Within transition-state theory on r2SCAN+rVV10, the reaction SiH2Cl2(g) → SiH2Cl* + Cl* (dissociative adsorption; the two halves go to the two atoms of one dimer) at whichever two nearby dimer atoms give the lowest path (bare Si and bare Si) on clean Si(001)-2×1, strained by −1.5% in its plane (2.29 nm² cell) (remark: this method missed its lab check on barriers) is found to have a log10 of the rate of crossing the barrier in s⁻¹ (from the gas at 1 Torr, per free site, 400 °C) of 3.2, a log10 of the rate of crossing the barrier in s⁻¹ (from the gas at 1 Torr, per free site, 600 °C) of 2.8, a log10 of the rate of crossing the barrier in s⁻¹ (from the gas at 1 Torr, per free site, 800 °C) of 2.5, a log10 of the rate of crossing the barrier in s⁻¹ (from the gas at 1 Torr, per free site, 1000 °C) of 2.4, a log10 of the rate constant of crossing the barrier in s⁻¹ (from the adsorbed state, 400 °C) of 11.3 and a log10 of the rate constant of crossing the barrier in s⁻¹ (from the adsorbed state, 600 °C) of 11.4.